Simulation summary

tetragonal SrY$_{4}$Rh$_{5}$ intermetallic [P4/mmm, #123] by r2SCAN => distance between the nearest yttrium and rhodium atoms 2.85 Å, distance between the nearest strontium and rhodium atoms 3.20 Å
Ba3Pd4In4 [Immm] by r2SCAN => average net Bader charge per Ba atom 1.21 e, average net Bader charge per Pd atom -0.99 e, average net Bader charge per In atom 0.08 e
C26H22N4O2 [P-1] by r2SCAN+rVV10 => ∂E$_{g}$/∂p -36.2 meV/GPa, calculated band gap volume deformation potential 0.43 eV, calculated derivative of the smallest direct gap with respect to ln V 0.35 eV, bulk modulus 11.9 GPa
tetragonal RuAu$_{2}$Zn$_{5}$ intermetallic [I4/mmm, #139] by r2SCAN => shear modulus of elasticity 47.2 GPa, elastic modulus (E) 127 GPa, negative ratio of transverse to axial strain 0.35, ρ$_{calc}$ 11.7 g cm⁻³, bulk modulus 139 GPa, universal anisotropy 0.76